{"formula": "ZnS2C2N2", "sg": "#43", "xc": "r²SCAN", "energy of formation [eV/atom]": 0.01}